Simulation summary

Th2Te3F2 (R3m)
functional: DFT (r2SCAN)
magnetic moment per atom: 0.00 μB per atom

ThCu2Si2 (I4/mmm), elements: metals
functional: DFT (r2SCAN)
formation energy of the most stable exchange antisite pair: 1.53 eV

K2MgSiS4 (P42/mcm)
functional: r2SCAN+rVV10
magnetic moment per atom: 0.00 μB per atom

HgAu7TcSb7F48 (P1)
functional: r2SCAN+rVV10
D_calc: 6.07 g cm⁻³
formation energy with respect to competing phases: 68 meV per atom
cohesive energy per atom: 3.49 eV/atom

MgZrN2 (P3m1)
functional: DFT (r2SCAN)
magnetic moment per atom: 0.00 μB per atom

YHfN2 (R-3m)
functional: DFT (r2SCAN)
D_calc: 9.53 g cm⁻³
formation energy with respect to competing phases: -16 meV per atom
cohesive energy per atom: 7.02 eV/atom
N(EF): 0.21 per eV per atom

Sr2CO4 (Pnma)
functional: r2SCAN+rVV10
E_f: -2.62 eV/atom

Cs2GeTe3 (C2/m)
functional: r2SCAN+rVV10
bulk modulus K: 11 GPa

Sc2MgN (R-3m)
functional: DFT (r2SCAN)
calculated band gap Eg: 0.00 eV

KOH (caustic potash) (Cmcm)
functional: DFT (r2SCAN)
D_calc: 2.13 g cm⁻³
cohesive energy per atom: 3.43 eV/atom
expt.: KOH (P21/m): density = 2.1 g/cm³ (specific gravity), cohesive energy = 980.82 kJ/mol (enthalpy of atomisation at 298.15 K)

Na2HfP2 (P-3m1)
functional: DFT (r2SCAN)
magnetic moment per atom: 0.00 μB per atom

PbMgV2O8 (C2/m)
functional: r2SCAN+U
E_f: -2.17 eV/atom

KAsF6 (potassium hexafluoroarsenate(V)) (R-3m)
functional: DFT (r2SCAN)
G-modulus: 10 GPa
Young's modulus E: 26 GPa

Cs2PdI4 (P4/mmm)
functional: r2SCAN+rVV10
E_f: -1.11 eV/atom

Nb12TlInSi4C6 (P-6), (0001) slab
functional: DFT (r2SCAN)
γ_surf: 1.83 J/m2

V2InC (P63/mmc)
functional: DFT (r2SCAN)
weighted surface energy of the Wulff shape: 1.82 J/m2
surface area fraction of the dominant form on the equilibrium crystal shape: 43 %
flatness of the minimum-surface-energy crystal shape: 1
degree of elongation of the equilibrium particle shape: 1.05
sphericity of the equilibrium crystal shape: 0.92
formation energy of a 5-nanometer particle: -0.242 eV/atom

Ga11AlO18 (Cm)
functional: r2SCAN+rVV10
D_calc: 5.81 g cm⁻³
formation energy with respect to competing phases: 2 meV per atom
cohesive energy per atom: 5.19 eV/atom

Ca3Si8H (R-3m), (0001) slab
functional: DFT (r2SCAN)
molecular H2O adsorption energy (DFT, r2SCAN): -0.55 eV

ordered In0.8Al0.2As (I-4)
functional: hybrid DFT (HSE06)
calculated minimum vertical gap between the valence and conduction bands: 0.83 eV
calculated band gap in the presence of spin-orbit coupling: 0.71 eV
D_calc: 5.25 g cm⁻³
formation energy with respect to competing phases: 4 meV per atom

SrMgSn2O6 (P42/nmc)
functional: r2SCAN+rVV10
E_f: -2.43 eV/atom

K4Mn15S21 (C2/m)
functional: DFT (r2SCAN)
remark: the magnetic order is undecided
magnetic moment per atom: 0.95 μB per atom

Hf3C (R-3m)
functional: DFT (r2SCAN)
bulk modulus K: 139 GPa

Tl(IO3)(SeO4) (P-1)
functional: r2SCAN+rVV10
calculated minimum vertical gap between the valence and conduction bands: 2.87 eV

ZnGa23Nb5PO48 (P1)
functional: hybrid DFT (HSE06)
calculated band gap Eg: 1.72 eV

InSCl (R3m)
functional: r2SCAN+rVV10
calculated minimum vertical gap between the valence and conduction bands: 2.84 eV
calculated band gap in the presence of spin-orbit coupling: 2.71 eV

Y2Co3Si6 (P-3m1)
functional: DFT (r2SCAN)
ρλ figure of merit: 20.0 10⁻¹⁶ Ω m²
(ρλ)_min (best transport axis): 15.3 10⁻¹⁶ Ω m²
product of bulk resistivity and mean free path along the least favourable axis: 51.2 10⁻¹⁶ Ω m²
current spin polarization P (majority minus minority): 0.00 %

ZrSe (I41md)
functional: DFT (r2SCAN)
volume: 20.1 Å³ per atom

Ta4N3 (R-3m)
functional: DFT (r2SCAN)
magnetic moment per atom: 0.00 μB per atom

ZnBeSe2 (Pmn21)
functional: DFT (r2SCAN)
D_calc: 4.85 g cm⁻³
formation energy with respect to competing phases: 33 meV per atom
cohesive energy per atom: 3.44 eV/atom

Ni4Cu14Be16TlBi (P4mm)
functional: DFT-PBEsol
bulk modulus K: 110 GPa

Pb2CoTaO6 (Fm-3m)
functional: DFT (r2SCAN)
E_f: -1.88 eV/atom

BaAu2O2 (I41/amd), O vacancy defect
functional: the study of a defect in HSE06 (with r2SCAN's lattice and size correction)
EC − ED (HSE06): 2.48 eV
depth of the deepest O vacancy level from the nearest band edge (HSE06): 0.14 eV